At the r²SCAN on r²SCAN+rVV10 geometries level, 2H-WSe2 (P63/mmc) with P on 1% of the Se sites (3.2×10²⁰ cm⁻³) (bulk layered crystal, periodic array of neutral dopants, at the undoped r2SCAN+rVV10 lattice, no spin-orbit coupling) (remark: not checked against measurements) shows a number of mobile holes per impurity atom of 1.
According to LAK on r²SCAN geometries, an O atom (bonded to 4 Zn at 1.93 to 2.09 Å) in amorphous Ga-Zn-O with Ga:Zn = 1:5 (quenched, defect-free, sample ID 7) (remark: such values missed their lab check; a learned potential made the glass) has a ¹⁷O NMR quadrupolar coupling parameter C_Q of 2.28 MHz.
At the transition-state theory on HSE06-D3(BJ)//r²SCAN+rVV10 level, the reaction Si3H8(g) → Si3H7* + H* (dissociative adsorption; Si3H7 goes to the Si rest atom and H to the Si adatom) at an adatom and the nearest rest atom (bare Si and bare Si) on clean Si(111)-(2×2) adatom reconstruction (lateral cell area of 1.54 nm²) (remark: r2SCAN+rVV10 missed its lab check on barriers; a lower path may exist) shows a log10 of the rate constant in s⁻¹ from the adsorbed state at 800 °C of 9.1 and a log10 of the rate constant in s⁻¹ from the adsorbed state at 1000 °C of 9.5.
According to r²SCAN on r²SCAN+rVV10 geometries, a Cl atom (bonded to Al, and to W of the surface) of intact adsorbed AlMe2Cl on clean W(110) surface (adsorbate coverage of 0.88 per nm²) (remark: at best metastable, as a reacted form is lower) has an initial-state Bader charge of Cl (no core hole) of -0.75 e, a Bader charge on Cl in the core-hole state, including the charge of the hole of -0.13 e and a ΔN_Bader of the adsorbate (core-hole state minus ground state, overestimates charge transfer) of 0.65.
According to HSE06, a substitutional C impurity at the N site adjacent to a substitutional Ca impurity at the Al site in w-AlN (lowest formation energy configuration for each q) (remark: its two charges lie on unlike sites or axes; not checked against measurements) has a defect level E(0/-1) − Ev, hydrostatic strain with ΔV/V₀ = -1.5% of 1.397 eV, a defect level E(0/-1) − Ev, hydrostatic strain with ΔV/V₀ = +1.5% of 1.342 eV, a (0/-1) charge transition level above the VBM at -2% biaxial strain in the (001) plane of 1.824 eV, a (0/-1) charge transition level above the VBM at +2% biaxial strain in the (001) plane of 0.976 eV, a thermodynamic transition level (0/-1) relative to the valence band maximum, uniaxial stress along [100] giving -1% strain, energetically preferred orientation of 1.469 eV and a thermodynamic transition level (0/-1) relative to the valence band maximum, uniaxial stress along [100] giving +1% strain, energetically preferred orientation of 1.323 eV.
According to r²SCAN+rVV10 on rescaled PBEsol geometries, atomic nitrogen adsorbed on the (111) surface of Rh (space group Fm3̄m, no. 225) (fcc-site N* at the step with bonds to 2 Rh(edge) and 1 Rh(terrace), 1 N* per 8.0 Å of close-packed B step (triangular microfacet), unreconstructed vicinal (332), 12.3 Å terraces) (remark: not checked against measurements; run without spin, though the metal is nearly magnetic) has a ΔE vs. lowest-energy terrace site of 0.09 eV.
According to r²SCAN molecular dynamics, the recoil ejection of Al from the surface of initially clean Al(100) with 0.8 F atoms added per nm² (Al given momentum along the outward surface normal, 8 Al-Al and 1 Al-F bonds to the rest of the surface, Δz = 1.16 Å below the highest atom, 1.27 nm² cell, 0 K) (remark: this method missed its lab check on differences between elements' cohesive energies; it probably has to squeeze past another atom; from the kinematics of one elastic head-on hit from behind, so not a sputtering threshold) has a kinematic minimum of the He ion energy for producing the threshold recoil of 10.9 eV, a kinematic minimum of the Ne ion energy for producing the threshold recoil of 5.00 eV, a kinematic minimum of the Ar ion energy for producing the threshold recoil of 5.08 eV, a kinematic minimum of the Kr ion energy for producing the threshold recoil of 6.64 eV, a kinematic minimum of the Xe ion energy for producing the threshold recoil of 8.65 eV and a knock-on threshold (incident electron energy) of 57.0 keV.
At the PBEsol level, the band of the skeletal bend at Si bonded to three C and O (mixed with the antisymmetric Ga-O stretch of O bonded to two Ga and Si; skeletal bend at N bonded to two C and two Ga; one mode per cell) at the reacting site after the step SiMe3(NMe2) → SiMe3* + NMe2* on clean β-Ga₂O₃(010) slab (A_cell = 1.4 nm²) (remark: such values missed their lab check in r2SCAN+rVV10; the product may have lower forms) shows a harmonic frequency of 473 cm^-1.
At the ωB97M-V/SMD//B3LYP-D4 level, the aqueous cleavage of the Si-Si bond of SiH-Si at a corner of a ten-atom cage cut from silicon and capped with H, as on a (111) face (a cluster model of silicon) by water (helped by NH3) (microsolvated by 3 additional H2O, c(etchant) = 1 mol/L, direct path without an adduct) (remark: this method missed its lab check) shows a maximum Gibbs energy rise from the reactants or any minimum to a later transition state at 25 °C of 88.8 kJ/mol, a decadic logarithm of the Eyring–Polanyi rate per bond in s⁻¹ at 25 °C with etchant at 1 mol dm⁻³ of -2.8 and a base-10 logarithm of the second-order rate constant per bond in L/(mol·s) from the Eyring equation at 25 °C and infinite dilution of -2.8.
At the HSE06 level, a substitutional Fe impurity at the Zn site in ordered Mg₀.₅Zn₀.₅Se (space group P4̄m2, no. 115) (ordered alloy) shows a Fe–Se nearest-neighbour bond length for charge 0 of 2.49 angstrom and a Fe displacement from the ideal lattice site, charge state 0 of 0.00 angstrom.
At the r2SCAN level, a Ga atom (bonded to 5 O; 3.16 Å from the defect) at an O vacancy holding one H (charge -1; as H on metal; the missing O was bonded to 3 Ga; nearest metals Ga at 1.6 Å, Ga at 1.7 Å, Ga at 2.1 Å, Ga at 3.2 Å and Ga at 3.6 Å) in amorphous Ga-Zn oxide (Ga:Zn = 5:1) (remark: such values missed their lab check; a learned potential made the glass; metals trap two of the electrons) shows a ⁷¹Ga quadrupolar coupling constant C_Q of 15.7 MHz and a quadrupolar asymmetry of 0.86.
According to r2SCAN, Si on P's site at the P core of the 90° Shockley partial in InP (space group F-43m) (Burgers vector 1/6⟨112⟩, line along ⟨110⟩, glide plane (111), core structure: glide set, with the double-period reconstruction, one defect per 16.7 Å of line) has a nearest-neighbor distance of Si in bulk, q = -1 of 2.53 angstrom and a Löwdin charge of Si in the bulk, charge state -1 of -0.29 e.
At the HSE06//r²SCAN+rVV10 level, the reaction HCl(g) → HCl(surface, split or whole) on hydroxylated α-Al2O3(1-102), with 4.1 terminal OH and 4.1 bridging OH per nm², after adsorbing 3.3 HCl per nm² (1.22 nm² cell) (remark: not checked against measurements; the starting surface has a lower form) shows a mean energy change of the reaction on going from zero to this coverage of -1.78 eV and an interval-averaged reaction energy (coverage from 1.6/nm² to the current coverage) of -1.56 eV.
According to r2SCAN, an O atom (bonded to 2 In, 1 Ga and 1 Zn; 2.45 Å from the defect) at an O vacancy with one H 2.2 Å away (charge -1; as H on metal; the missing O was bonded to 2 In and 1 Ga; the metals nearest to the vacant site are In at 1.4 Å, In at 1.9 Å, Ga at 2.9 Å, Zn at 3.0 Å and Ga at 3.1 Å) in amorphous InGaZnO4 of low density (5.53 g/cm³) (remark: such values missed their lab check; a learned potential made the glass; it may ionize in a larger cell; metals trap two of the electrons, and in HSE06 such forms are almost never as stable as charge +1) has a ¹⁷O NMR quadrupolar coupling parameter C_Q of 2.99 MHz and a quadrupolar asymmetry of 0.50.
At the DD-r²SCAN level, a substitutional N impurity at the O site adjacent to a substitutional Y impurity at the Zr site in zircon-type ZrSiO₄ (lowest formation energy configuration for each q) (remark: the pair may not be bound; not checked against measurements) shows an E(0/−1) - E_VBM of 2.70 eV, a dε(0/-1)/dP, referenced to the VBM of 0 meV/GPa and a pressure derivative of the (0/-1) level depth below the conduction-band minimum of 26 meV/GPa.
According to B3LYP-D4/C-PCM, the first saddle point on the aqueous pathway for Si-Si bond cleavage in SiF₃-Si(OH)₃ (Si cluster model) by F⁻ (3 further explicit waters, etchant at 1 mol/L, associative path; at this point: Si-F forms) has a Si–Si distance to the leaving group of 2.346 angstrom, an imaginary frequency magnitude of 50 cm^-1, a length of the forming Si–F bond of 2.809 angstrom and a forming bond–leaving group bond angle of 75 °.
According to r²SCAN+rVV10//rev-vdW-DF2, the reaction Cu(acac)2(g) + SiH4(g) → Cu(s) + SiH3OC(CH3)(CHC(CH3)(O))(g) + CH3CHCH2(g) + 1/2 C2H4(g) + CO2(g) (acac: acetylacetonate) (remark: this method missed its lab check, putting depositions too far uphill) has an electronic energy of reaction of -0.45 eV, a Gibbs free energy change at 200 °C for gaseous reactants and products each at 1 bar of -1.64 eV, a Gibbs free energy change at 300 °C for gaseous reactants and products each at 1 bar of -1.89 eV and a Gibbs free energy change at 400 °C for gaseous reactants and products each at 1 bar of -2.13 eV.
At the ωB97M-V/SMD//B3LYP-D4 level, the Ti(OH)₃-OTi(OH)₃ + H2C2O4 Ti-O bond-cleavage step in water, on a cluster model of TiO₂ (microsolvated by 3 extra waters, 1 mol/L etchant, metal binds the entering ligand first) (remark: this method missed its lab check; no saddle was found, so a constrained structure stands in for it; includes the metal's uptake of water; the metal may hold too few waters; forms with a further bridge, which can be much lower, were left out) shows a ΔEel(TS2, Ti–O formation) vs. separated reactants of -103.5 kJ/mol.
According to TASK on r²SCAN geometries, ZnTe (F-43m) with As on 3.12% of the Te sites (5.6×10²⁰ cm⁻³) (periodic array of neutral dopants, at the undoped r2SCAN+rVV10 lattice, no spin-orbit coupling) (remark: the same calculation in HSE06 missed its lab check) has an upward shift of the absorption onset energy of 0.203 eV, a hole Drude effective mass of 0.526 m0 and a bare plasma frequency ωp of 1.21 eV.
According to HSE06, V_O+F near the SiO₂/Si₀.₇₅Ge₀.₂₅(110) interface, with the Si₀.₇₅Ge₀.₂₅ strained to Si (at a depth of 0.3 Å in amorphous SiO₂ from interface 1) (remark: one site in one model; includes a wider rearrangement of the stack; not checked against measurements) has a detachment energy of fluorine as a free atom, with the charge state staying at -1 of 5.78 eV.
According to transition-state theory on ωB97M-V//r²SCAN+rVV10 with a CCSD(T) cluster correction, the etch step (*O)SiF3 + HF(g) + iPrOH(g) → *OH + CH3(CH(CH3)(OH))(g) + SiF4(g) (HF breaking the last Si-O back bond, with iPrOH as the proton's relay; once the site has reacted with 1 HF) on SiO₂(0001) (α-quartz) with a surface hydroxyl density of 9.7 nm⁻² in the form of geminal silanols (A = 1.44 nm² per surface cell) (remark: r2SCAN+rVV10 missed its lab check on barriers) has a log10 of the rate constant (s⁻¹) from the adsorbed state at 25 °C of -10.1, a log10 of the rate constant (s⁻¹) from the adsorbed state at 250 °C of -1.2 and a log10 of the rate constant (s⁻¹) from the adsorbed state at 600 °C of 3.6.
According to r2SCAN, interstitial O near the a-SiO₂/a-InGaZnO₄ interface in structure model 2 (4.0 Å into the amorphous InGaZnO4 from interface 2, bonded to 2 In + 1 Zn at charge +2, bonded to 2 In + 1 Zn at charge -2, Fermi level at the VBM of amorphous InGaZnO4, against O2 molecules) (remark: one site in one model; the defect moves or rebonds away from this site; not checked against measurements) has a formation energy (q = +1) of 0.02 eV and a formation energy (q = 0) of 0.28 eV.
At the r²SCAN+rVV10 on r²SCAN geometries level, a single interstitial Rh atom in a-ZrO₂ (+1 charge state, Fermi level at the middle of the gap, averaged over supercells using the most stable site in each) (remark: not checked against measurements; a learned potential made the glass) shows a solution energy with bulk rhodium as the reference state of 1.37 eV and a solution energy relative to a free Rh atom of -4.42 eV.
According to ωB97M-V/SMD//B3LYP-D4, the aqueous cleavage of the Si-N bond of SiF3-N(SiH3)2 (a cluster model of silicon nitride) by HF with H3PO4 (3 further explicit waters, etchant at 1 mol/L, its parts already together, associative path) (remark: this method missed its lab check; the change with temperature is unreliable; another of the molecules may react from a side branch more easily; ωB97M-V's Si-N barriers are far below those from measured etch rates) has a maximum Gibbs energy rise from the reactants or any minimum to a later transition state at 80 °C of 42.9 kJ/mol, a log10 of the per-bond transition state theory rate in s⁻¹ at 80 °C with 1 M preformed etchant complex of 6.5 and a maximum Gibbs energy rise from the reactants or any minimum to a later transition state at 160 °C of 59.2 kJ/mol.
At the ωB97M-V/SMD//B3LYP-D4 with no outer waters level, [WO(C₂HO₄)(C₂O₄)₂(H₂O)]⁻(aq) (pentagonal bipyramidal, singlet, ligand bound by 5 carboxyl O, protonated at carboxyl O; ligand, in any protonation state: oxalate) shows an E_HOMO of -10.422 eV, a LUMO eigenvalue (state may have diffuse character) of -0.679 eV, a continuum solvation free energy ΔG_solv of -260.5 kJ/mol and a dipole moment about the center of mass of 11.03 D.
At the HSE06 level, Ga on Hf's site near the interface of amorphous HfO2 on amorphous InGaZn4O7 (1.0 Å into the amorphous HfO2 from interface 1, at a site bonded to 7 O) (remark: one site in one model; includes a wider rearrangement of the stack; involves a charge at which the stack's own anions bond to each other; not converged with the cell's size; this method missed its lab check) shows a defect effective U parameter centered on charge state 0 of -1.84 eV.
According to PBEsol, a 2-atom Zn cluster on bare RuAl(110) (lowest form found, unreacted with the surface) (remark: the same calculation in r2SCAN+rVV10 missed its lab check) has an energy per atom to break the cluster up completely into isolated adatoms on the surface of 0.11 eV, a binding energy of one atom to the rest of the adsorbed cluster, relative to an isolated adatom (positive if bound) of 0.22 eV, an E/atom above the bulk metal of -0.47 eV and an average binding energy per atom of the supported cluster, free-atom reference (positive = bound) of 2.05 eV.
At the HSE06 on r²SCAN+rVV10 geometries level, perovskite BaTiO₃:Na,Ta (1 Na_Ba + 1 Ta_Ti per 8 f.u.) (one quasi-random structure, cell and atomic positions fully optimized) (remark: not checked against measurements) shows an energy with respect to 0.875 BaTiO₃ + 0.125 NaTaO₃ in their perovskite phases of 39.7 meV per formula unit.
According to r²SCAN+rVV10, one Cl atom on suspended h-BN monolayer with a four-atom hole around a removed N and its three neighbours, 6 rim dangling bonds each capped by one H (remark: not checked against measurements; roughly relaxed, and needn't be a minimum or a saddle) has a ΔE vs free atom at the neck of the widest channel of 0.46 eV.
At the LDA level, Hf₀.₅Zr₀.₅O₂ (Pca2₁) ((101)-oriented film at +1% epitaxial strain, biaxial, one Hf₁₆Zr₁₆O₆₄ special quasirandom structure, uniform switching in which polar layers become spacers and vice versa) (remark: not checked against measurements) shows a ferroelectric polarization Ps along c, half of the total reversal 2P_s of 54.2 μC/cm².
At the PBEsol on r²SCAN geometries level, Sn on Mo's site in amorphous MoN (mean over sites) (remark: not checked against measurements; a learned potential made the glass; other atoms move most in some hops; sites were chosen for an easy hop of the host's atom) shows a migration energy for exchange with a neighbouring Mo vacancy of 0.61 eV.
According to rev-vdW-DF2, H₂_ad → 2 H_ad on Ir(111) with a preadsorbed Cl layer of 7.8 atoms nm⁻² (lateral cell area: 1.03 nm²) (remark: this method missed its lab check on clean surfaces' barriers; the search may have missed a lower arrangement of the layer; no saddle was found on the path; it binds differently on the clean surface; the clean surface's value is doubtful) has a highest energy along the proposed pathway minus the clean-surface value, both relative to the gas phase of -0.07 eV.